Task: estimate the DFT-PBEsol result for Mg on the Au site (Mg_Au) in K5AuO2Te (P4/mmm) (1-in-4 replacement).
Answer: total magnetic moment per cell 1 Bohr magnetons and maximum atom-resolved spin moment 0.025 Bohr magnetons